Calculated properties

| crystal | space group | case | method | remark | result | experiment |
|---|---|---|---|---|---|---|
| CuCd$_{2}$InSe$_{4}$ (010) surface | Cm, no. 8 | slab thickness = 4.2 Å | PET-OMAD-S (machine-learned potential) | - | surface energy γ 0.3 J/m² | - |
| YScCr$_{2}$O$_{8}$ (100) surface | I-4m2, no. 119 | slab thickness = 10.4 Å | PBEsol | - | surface energy γ 0.5 J/m² | - |
| Ta$_{4}$CrCo$_{7}$ | C2, no. 5 | middle pair | PET-OMat-S (machine-learned potential) | - | E$_{int}$ of the pair (< 0 for attraction) 0.010 eV | - |
| Ga$_{4}$NAs$_{2}$Sb | Fmm2, no. 42 | - | r2SCAN | - | volume per atom 20 Å³ per atom | - |
| D023 MgAg$_{3}$ (100) surface | - | slab thickness = 4.1 Å | r²SCAN+rVV10 | doubtful: it includes the strain energy of another functional's geometry | surface energy γ 1.2 J/m² | - |
| W$_{2}$Al (11-20) surface | P-3m1, no. 164 | slab thickness = 13.3 Å | MS-PBEl | - | workfunction 4.8 eV | - |
| Hf$_{3}$Zr$_{3}$VBi$_{2}$ | P31m, no. 157 | - | r2SCAN | - | length of lattice vector a 7.814 Å; lattice parameter c 3.809 Å | - |
| rock-salt GaN (110) surface | Fm-3m, no. 225 | slab thickness = 7.5 Å | optB88-vdW | - | workfunction 4.8 eV | GaN (P63mc): work function 4.1 eV |
| Fe$_{3}$Ni$_{20}$B$_{6}$ | Fm-3m, no. 225 | neutral oxygen interstitial, 29-site supercell | optB86b-vdW | - | electronic density of states near the Fermi level (within about 0.4 eV) 0.838 states/eV per atom; spin polarisation near the Fermi level -14.27 %; net spin magnetic moment per cell 11.04 μ_B; largest local magnetic moment (spin contribution) 2.833 μ_B | - |
| Y$_{2}$ScZr$_{3}$N$_{6}$ | C2/m, no. 12 | - | PET-OMat-S (machine-learned potential) | - | G$_{H}$ 139.1 GPa; Hill-averaged Young's modulus 337.8 GPa; VRH Poisson's ratio 0.214; polycrystalline P-wave velocity 7.801 km s⁻¹; v$_{t}$ (polycrystal) 4.703 km s⁻¹; Θ$_{D}$ (elastic) 662.3 K | - |
| Au5Ag4 | I4/mmm | neutral Ag interstitial, 27-atom cell, Au-rich | LDA | doubtful: it includes the strain energy of another functional's geometry | defect formation energy 3.6 eV | - |
| Pt$_{4}$NiCu$_{5}$ | - | thin (100)-oriented layer, thickness t ≈ 13 Å (ordered-cell indices), Co substitution at the outermost Cu sites | PBEsol | - | electronic density of states near the Fermi level (within about 0.2 eV) 1.016 states/eV per atom; spin polarisation near the Fermi level -49.58 %; largest local magnetic moment (spin contribution) 2.079 μ_B | - |
| Au$_{2}$AlGaGe$_{2}$Se$_{8}$ | C2, no. 5 | - | HSE06 | - | AuGaGeSe$_{4}$–AuAlGeSe$_{4}$ mixing energy (I-4 endmembers as reference) 0.091 meV atom⁻¹ | - |
| In$_{2}$Sb$_{2}$Se$_{3}$Te$_{3}$ | C2/m, no. 12 | - | r²SCAN+D4+SOC | - | electronic density of states near the Fermi level (within about 0.2 eV) 0.354 states/eV per atom | - |
| HfZr$_{3}$Au$_{2}$ (110) surface | P4mm, no. 99 | slab thickness = 9.2 Å | r2SCAN | - | electronic density of states near the Fermi level (within about 0.2 eV) 1.316 states/eV per atom | - |
| CdI2-type CaI$_{2}$ | P-3m1, no. 164 | 2D form, 1 ML | HSE06+D3 | - | ionization energy 7.4 eV | - |